WSnS4 (Cm) (on the lattice of WSnSe4) was studied in r²SCAN+rVV10, where its average nearest-neighbor distance equals 2.443 Å.

Co4Ni5Pt (Amm2) (+5.4% shear strain between [100] and [001]) was studied in PBEsol, where its average nearest-neighbor distance equals 2.405 Å, its distance from platinum to the closest atom in its first coordination shell equals 2.478 Å and its distance from platinum to the furthest atom in its first coordination sphere equals 2.665 Å.